DFT results

BaCu2Sr2 [#127] was studied in r2SCAN meta-GGA, where its ΔHf equals 0.04 eV per atom.
Within r2SCAN meta-GGA, Pt7Y [#225] is found to have an interband ε2 at 3 eV of 13 and an interband ε2 at 5 eV of 7.9.